RhAsTe in P21/c, (010) facet, d_slab = 12.3 Å / DFT (PBEsol) / workfunction: 4.79 eV
Rb2PdH4 in I4/mmm, (100) facet, d_slab = 6.0 Å / HSE06 hybrid DFT / calculated energy band gap: 4.03 eV
MgTi5Ni6 in C2/m, Ta(Ti) (site 2 of 3), 1 of 10 replaced / r2SCAN meta-GGA / density of states within about 0.4 eV of the Fermi energy: 0.927 states/eV per atom
Ti4MnSe8 in I-4m2, neutral H(i), supercell of 26 atoms / DFT (PBEsol) / density of states within about 0.4 eV of the Fermi energy: 0.535 states/eV per atom / spin polarisation near the Fermi level: 18.18 % / M_tot per cell: 10.68 μB / largest single-site spin moment (m_max): 3.964 μB